DFT results

monoclinic calcium thiocyanate (Ca(SCN)<sub>2</sub>) [C2/c] | DFT-r2SCAN | mean Bader effective charge Q<sub>B</sub> of Ca 1.64 e | mean Bader effective charge Q<sub>B</sub> of C 0.53 e | mean Bader effective charge Q<sub>B</sub> of N -1.50 e | mean Bader effective charge Q<sub>B</sub> of S 0.15 e